Simulation summary

Calculations on the band of the antisymmetric C-H stretch of CH3 bonded to N (the higher in wavenumber of 2 such; 2 modes per cell) at the reacting site after the step O-H* + SiMe2(NMe2)2 → O-SiMe2(NMe2)* + HNMe2 on hydroxylated α-Al₂O₃(0001) (15.3 bridging OH/nm²) (1.4 nm² cell) with r²SCAN+rVV10 (remark: such values missed their lab check in r2SCAN+rVV10; the product may have lower forms) yield a position of the band's lowest-lying mode in the harmonic approximation of 3095 cm-1 and a highest harmonic frequency in the band of 3115 cm-1. Calculations on the band of the C-H stretch of CH bonded to three C (mixed with the motion of the slab's own bonds; 16 modes per cell) on diamond C(111):H surface (one H per top-layer C) (0.9 nm² cell) with r²SCAN+rVV10 yield a position of the band's lowest-lying mode in the harmonic approximation of 2915 cm-1 and a highest harmonic frequency in the band of 2949 cm-1. Calculations on the band of the N-C stretch of CH2 bonded to C and N (mixed with the rock of CH3 bonded to N; rock of CH3 bonded to C; the 2nd highest in wavenumber of 3 such; 2 modes per cell) at the reacting site after the step Hf(NEtMe)4 → Hf(NEtMe)3* + NEtMe* on pristine β-Si₃N₄(0001) (1.5 nm² cell) with r²SCAN+rVV10 (remark: such values missed their lab check in r2SCAN+rVV10; the product may have lower forms) yield a position of the band's lowest-lying mode in the harmonic approximation of 878 cm-1 and a highest harmonic frequency in the band of 883 cm-1. With r²SCAN+rVV10, we obtain for the band of the Si-H stretch of SiH bonded to three Si (3 modes per cell) at the reacting site after the step SiH2Cl2(g) → SiHCl2* + H* (at two bonded surface atoms (bare Si and bare Si)) on H-terminated Si(110) (apart from the reaction site) (1.3 nm² cell) (remark: the product may have lower forms) a position of the band's lowest-lying mode in the harmonic approximation of 2158 cm-1 and a highest harmonic frequency in the band of 2169 cm-1. Calculations on the band of the umbrella of CH3 bonded to C (mixed with the wag of CH2 bonded to C and N; 4 modes per cell) at the reacting site after the step N-H* + Hf(NEtMe)4 → N-Hf(NEtMe)3* + HNEtMe on (101̄0) surface of AlN with one NH₂ group bonded to each outermost aluminum and one hydrogen atom to each outermost nitrogen (0.9 nm² cell) with r²SCAN+rVV10 (remark: noisy force constants; the product may have lower forms) yield a position of the band's lowest-lying mode in the harmonic approximation of 1371 cm-1 and a highest harmonic frequency in the band of 1391 cm-1. With r²SCAN+rVV10, we obtain for the band of the bend of OH bonded to two Ga (mixed with the bend of OH bonded to Ga; the 4th highest in wavenumber of 6 such; 2 modes per cell) on hydroxylated β-Ga₂O₃(010) surface with 5.8 terminal and 5.8 bridging OH groups per nm² (1.4 nm² cell) (remark: such values missed their lab check in r2SCAN+rVV10; noisy force constants) a position of the band's lowest-lying mode in the harmonic approximation of 1028 cm-1 and a highest harmonic frequency in the band of 1034 cm-1. With r²SCAN+rVV10, we obtain for the band of the rock of CH3 bonded to N (mixed with the antisymmetric deformation of CH3 bonded to N; the highest in wavenumber of 3 such; 3 modes per cell) at the reacting site after the step Ge-H* + Hf(NMe2)4 → Ge-Hf(NMe2)3* + HNMe2 on H/Ge(100)-(2×1) at 1 ML coverage (one H on each dimerized Ge) (1.3 nm² cell) (remark: the product may have lower forms) a position of the band's lowest-lying mode in the harmonic approximation of 1283 cm-1 and a highest harmonic frequency in the band of 1287 cm-1. With r²SCAN+rVV10, we obtain for the band of the antisymmetric deformation of CH3 bonded to C (2 modes per cell) at the reacting site after the step EtSH → SEt* + H* (EtSH dissociates at a bond to H) on pristine Mo(110) slab (1.1 nm² cell) (remark: such values missed their lab check in r2SCAN+rVV10; the product may have lower forms) a position of the band's lowest-lying mode in the harmonic approximation of 1468 cm-1 and a highest harmonic frequency in the band of 1478 cm-1. Calculations on the band of the bend of CH bonded to two C and Hf (the 4th highest in wavenumber of 5 such; 6 modes per cell) at the reacting site after the step O-H* + Hf(MeCp)2Me(OMe) → O-Hf(MeCp)2(OMe)* + CH4 on α-cristobalite SiO₂(101) surface with 4.9 single silanol groups per nm² (1.6 nm² cell) with r²SCAN+rVV10 (remark: such values missed their lab check in r2SCAN+rVV10; the product may have lower forms) yield a position of the band's lowest-lying mode in the harmonic approximation of 818 cm-1, a highest harmonic frequency in the band of 917 cm-1, a vibrational wavenumber (harmonic, probing field normal to the surface) of 831 cm-1 and an IR frequency in the harmonic approximation, with the E-field along the surface of 859 cm-1. Calculations on the band of the antisymmetric deformation of CH3 bonded to Ru and Si (mixed with the antisymmetric deformation of CH3 bonded to Si; the higher in wavenumber of 2 such; 2 modes per cell) at the reacting site before the step Cl* + SiMe3* → SiMe3Cl (earlier: SiMe3Cl dissociates at its bond to Cl) on pristine Ru(0001) slab (1.0 nm² cell) with r²SCAN+rVV10 (remark: such values missed their lab check in r2SCAN+rVV10) yield a position of the band's lowest-lying mode in the harmonic approximation of 1420 cm-1 and a highest harmonic frequency in the band of 1435 cm-1. Calculations on the band of the rock of CH3 bonded to Si (the highest in wavenumber of 3 such; 3 modes per cell) at the reacting site after the step Si-H* + SiMe3(NMe2) → Si-SiMe3* + HNMe2 on (0001)-oriented SiC (4H polytype) with one hydrogen atom bonded to each uppermost silicon atom (1.0 nm² cell) with r²SCAN+rVV10 (remark: the product may have lower forms) yield a position of the band's lowest-lying mode in the harmonic approximation of 851 cm-1, a highest harmonic frequency in the band of 865 cm-1, a vibrational wavenumber (harmonic, probing field normal to the surface) of 865 cm-1 and an IR frequency in the harmonic approximation, with the E-field along the surface of 852 cm-1. Calculations on the band of the rock of GeH3 bonded to Si (mixed with the motion of the slab's own bonds; 4 modes per cell) at the reacting site after the step Ge2H6(g) → GeH3* + GeH3* (at the two atoms of one dimer (bare Si and bare Si)) on otherwise hydrogen-passivated Si₀.₂₅Ge₀.₇₅(001)-2×1 surface (2.5 nm² cell) with r²SCAN+rVV10 (remark: the product may have lower forms) yield a position of the band's lowest-lying mode in the harmonic approximation of 463 cm-1 and a highest harmonic frequency in the band of 487 cm-1. Calculations on the band of the antisymmetric deformation of CH3 bonded to Si (6 modes per cell) at the reacting site after the step Si-H* + SiMe3(NMe2) → Si-SiMe3* + HNMe2 on Si₀.₅Ge₀.₅(100)-(2×1):H (one H bonded to each dimer atom) (1.2 nm² cell) with r²SCAN+rVV10 (remark: one random arrangement of the alloy; the product may have lower forms) yield a position of the band's lowest-lying mode in the harmonic approximation of 1427 cm-1, a highest harmonic frequency in the band of 1450 cm-1, a vibrational wavenumber (harmonic, probing field normal to the surface) of 1435 cm-1 and an IR frequency in the harmonic approximation, with the E-field along the surface of 1440 cm-1. With r²SCAN+rVV10, we obtain for the band of the Ga-N stretch of NH2 bonded to Ga (mixed with the torsion of NH2 bonded to Ga; motion of the slab's own bonds; 10 modes per cell) on GaN(0001) with NH₂ and NH₃ coadsorbed in a 3:1 ratio and occupying all top-layer Ga sites (1.0 nm² cell) (remark: the slab has an unscreened polarization field) a position of the band's lowest-lying mode in the harmonic approximation of 526 cm-1, a highest harmonic frequency in the band of 587 cm-1, a vibrational wavenumber (harmonic, probing field normal to the surface) of 587 cm-1 and an IR frequency in the harmonic approximation, with the E-field along the surface of 541 cm-1. With r²SCAN+rVV10, we obtain for the band of the bend of OH bonded to two Sn (the lower in wavenumber of 2 such; 6 modes per cell) on hydroxylated rutile SnO2(110), with 4.7 terminal OH and 4.7 bridging OH per nm² (1.3 nm² cell) (remark: such values missed their lab check in r2SCAN+rVV10) a position of the band's lowest-lying mode in the harmonic approximation of 1005 cm-1 and a highest harmonic frequency in the band of 1037 cm-1. Calculations on the band of the C-O stretch of CO bonded to Mo (the lower in wavenumber of 2 such; 2 modes per cell) at the reacting site after the step Mo(CO)6 → Mo(CO)5* + CO on hydroxylated (1̄11)-oriented monoclinic HfO₂ surface with 2.3 × 10¹⁴ terminal and 2.3 × 10¹⁴ bridging OH per cm² (1.3 nm² cell) with r²SCAN+rVV10 (remark: such values missed their lab check in r2SCAN+rVV10; the product may have lower forms) yield a position of the band's lowest-lying mode in the harmonic approximation of 2034 cm-1, a highest harmonic frequency in the band of 2064 cm-1, a vibrational wavenumber (harmonic, probing field normal to the surface) of 2034 cm-1 and an IR frequency in the harmonic approximation, with the E-field along the surface of 2050 cm-1.